DFT results

We ran PW91 on β-MoGe2 (+1% biaxial strain parallel to (001)) (remark: without LO-TO splitting) and found that its highest-frequency Γ mode without LO–TO splitting is 255 cm-1.